{"compound": "AlRu₄Ge₃", "space_group": "P4/mmm", "method": "r2SCAN meta-GGA", "absorptive part of the interband relative permittivity at 0.5 eV": 25, "absorptive part of the interband relative permittivity at 0.75 eV": 8.2, "absorptive part of the interband relative permittivity at 1 eV": 4.6, "absorptive part of the interband relative permittivity at 1.25 eV": 5.3, "absorptive part of the interband relative permittivity at 1.5 eV": 8.5, "absorptive part of the interband relative permittivity at 2 eV": 13}
{"compound": "YPd2Ga3", "space_group": "P6/mmm", "method": "r2SCAN meta-GGA", "absorptive part of the interband relative permittivity at 0.5 eV": 73, "absorptive part of the interband relative permittivity at 0.75 eV": 38, "absorptive part of the interband relative permittivity at 1 eV": 15, "absorptive part of the interband relative permittivity at 1.25 eV": 9.9, "absorptive part of the interband relative permittivity at 1.5 eV": 10, "absorptive part of the interband relative permittivity at 2 eV": 16}
{"compound": "Pd₂CuTe₄", "space_group": "C2/m", "method": "r2SCAN meta-GGA", "absorptive part of the interband relative permittivity at 0.5 eV": 92, "absorptive part of the interband relative permittivity at 0.75 eV": 49, "absorptive part of the interband relative permittivity at 1 eV": 47, "absorptive part of the interband relative permittivity at 1.25 eV": 42, "absorptive part of the interband relative permittivity at 1.5 eV": 29, "absorptive part of the interband relative permittivity at 2 eV": 11}
{"compound": "MgBi₂Ba₃O₉", "space_group": "P-3m1", "method": "r2SCAN meta-GGA", "absorptive part of the interband relative permittivity at 3 eV": 1.5, "absorptive part of the interband relative permittivity at 5 eV": 1.7}
{"compound": "Ga₅Zn₂Mg₅", "space_group": "C2/m", "method": "r2SCAN meta-GGA", "absorptive part of the interband relative permittivity at 3 eV": 12, "absorptive part of the interband relative permittivity at 5 eV": 2.5}
{"compound": "RuMo₂Nb₃", "space_group": "P4/mmm", "method": "r2SCAN meta-GGA", "absorptive part of the interband relative permittivity at 3 eV": 21, "absorptive part of the interband relative permittivity at 5 eV": 20}
{"compound": "Pt3B", "space_group": "P6322", "method": "r2SCAN meta-GGA", "absorptive part of the interband relative permittivity at 3 eV": 9.7, "absorptive part of the interband relative permittivity at 5 eV": 9.4}
{"compound": "ZnCu₃Ge", "space_group": "P-1", "method": "r2SCAN meta-GGA", "absorptive part of the interband relative permittivity at 0.5 eV": 95, "absorptive part of the interband relative permittivity at 0.75 eV": 85, "absorptive part of the interband relative permittivity at 1 eV": 59, "absorptive part of the interband relative permittivity at 1.25 eV": 43, "absorptive part of the interband relative permittivity at 1.5 eV": 30, "absorptive part of the interband relative permittivity at 2 eV": 20}
{"compound": "In₂IrMg₆", "space_group": "Immm", "method": "r2SCAN meta-GGA", "absorptive part of the interband relative permittivity at 0.5 eV": 69, "absorptive part of the interband relative permittivity at 0.75 eV": 42, "absorptive part of the interband relative permittivity at 1 eV": 35, "absorptive part of the interband relative permittivity at 1.25 eV": 21, "absorptive part of the interband relative permittivity at 1.5 eV": 18, "absorptive part of the interband relative permittivity at 2 eV": 27}
{"compound": "Al₆Ca", "space_group": "P4/nbm", "method": "r2SCAN meta-GGA", "absorptive part of the interband relative permittivity at 0.5 eV": 111, "absorptive part of the interband relative permittivity at 0.75 eV": 59, "absorptive part of the interband relative permittivity at 1 eV": 42, "absorptive part of the interband relative permittivity at 1.25 eV": 38, "absorptive part of the interband relative permittivity at 1.5 eV": 26, "absorptive part of the interband relative permittivity at 2 eV": 33}
{"compound": "Pd₁₄MgSc", "space_group": "P4/mmm", "method": "r2SCAN meta-GGA", "absorptive part of the interband relative permittivity at 0.5 eV": 86, "absorptive part of the interband relative permittivity at 0.75 eV": 61, "absorptive part of the interband relative permittivity at 1 eV": 50, "absorptive part of the interband relative permittivity at 1.25 eV": 38, "absorptive part of the interband relative permittivity at 1.5 eV": 26, "absorptive part of the interband relative permittivity at 2 eV": 20}
{"compound": "Ca2LaNi4Al2", "space_group": "C2/m", "method": "r2SCAN meta-GGA", "absorptive part of the interband relative permittivity at 0.5 eV": 81, "absorptive part of the interband relative permittivity at 0.75 eV": 42, "absorptive part of the interband relative permittivity at 1 eV": 28, "absorptive part of the interband relative permittivity at 1.25 eV": 20, "absorptive part of the interband relative permittivity at 1.5 eV": 19, "absorptive part of the interband relative permittivity at 2 eV": 14}
{"compound": "Sn₄InSr", "space_group": "F-43m", "method": "r2SCAN meta-GGA", "absorptive part of the interband relative permittivity at 3 eV": 10, "absorptive part of the interband relative permittivity at 5 eV": 2.6}
{"compound": "Al₅Ag₃Ca₂", "space_group": "P-4m2", "method": "r2SCAN meta-GGA", "absorptive part of the interband relative permittivity at 3 eV": 10, "absorptive part of the interband relative permittivity at 5 eV": 3.6}
{"compound": "Bi₂Cd", "space_group": "I4/mmm", "method": "r2SCAN+rVV10", "absorptive part of the interband relative permittivity at 0.5 eV": 88, "absorptive part of the interband relative permittivity at 0.75 eV": 33, "absorptive part of the interband relative permittivity at 1 eV": 21, "absorptive part of the interband relative permittivity at 1.25 eV": 32, "absorptive part of the interband relative permittivity at 1.5 eV": 24, "absorptive part of the interband relative permittivity at 2 eV": 17}
{"compound": "AuRhZr₂", "space_group": "P4/mmm", "method": "r2SCAN meta-GGA", "absorptive part of the interband relative permittivity at 0.5 eV": 116, "absorptive part of the interband relative permittivity at 0.75 eV": 95, "absorptive part of the interband relative permittivity at 1 eV": 60, "absorptive part of the interband relative permittivity at 1.25 eV": 28, "absorptive part of the interband relative permittivity at 1.5 eV": 18, "absorptive part of the interband relative permittivity at 2 eV": 9.6}
{"compound": "Fe₄WZr", "space_group": "F-43m", "method": "r2SCAN meta-GGA", "absorptive part of the interband relative permittivity at 3 eV": 17, "absorptive part of the interband relative permittivity at 5 eV": 9.9}
{"compound": "IrTi₂", "space_group": "Cmcm", "method": "r2SCAN meta-GGA", "absorptive part of the interband relative permittivity at 3 eV": 19, "absorptive part of the interband relative permittivity at 5 eV": 13}
{"compound": "CoCrBaP₂", "space_group": "I-4m2", "method": "r2SCAN meta-GGA", "absorptive part of the interband relative permittivity at 0.5 eV": 8.6, "absorptive part of the interband relative permittivity at 0.75 eV": 16, "absorptive part of the interband relative permittivity at 1 eV": 14, "absorptive part of the interband relative permittivity at 1.25 eV": 15, "absorptive part of the interband relative permittivity at 1.5 eV": 13, "absorptive part of the interband relative permittivity at 2 eV": 13}
{"compound": "Pt₃Rh₂Ta", "space_group": "Fddd", "method": "r2SCAN meta-GGA", "absorptive part of the interband relative permittivity at 0.5 eV": 157, "absorptive part of the interband relative permittivity at 0.75 eV": 118, "absorptive part of the interband relative permittivity at 1 eV": 75, "absorptive part of the interband relative permittivity at 1.25 eV": 54, "absorptive part of the interband relative permittivity at 1.5 eV": 38, "absorptive part of the interband relative permittivity at 2 eV": 25}
{"compound": "Rh₅Sc₆Si", "space_group": "Cmmm", "method": "r2SCAN meta-GGA", "absorptive part of the interband relative permittivity at 3 eV": 8.6, "absorptive part of the interband relative permittivity at 5 eV": 13}
{"compound": "Ti4RhC2Se", "space_group": "P-6m2", "method": "r2SCAN meta-GGA", "absorptive part of the interband relative permittivity at 3 eV": 18, "absorptive part of the interband relative permittivity at 5 eV": 11}
{"compound": "Bi₈Te₃", "space_group": "R-3m", "method": "r2SCAN+rVV10", "absorptive part of the interband relative permittivity at 3 eV": 11, "absorptive part of the interband relative permittivity at 5 eV": 2.9}
{"compound": "In₂Pd₈Sb", "space_group": "C2/m", "method": "r2SCAN meta-GGA", "absorptive part of the interband relative permittivity at 0.5 eV": 59, "absorptive part of the interband relative permittivity at 0.75 eV": 34, "absorptive part of the interband relative permittivity at 1 eV": 20, "absorptive part of the interband relative permittivity at 1.25 eV": 18, "absorptive part of the interband relative permittivity at 1.5 eV": 15, "absorptive part of the interband relative permittivity at 2 eV": 13}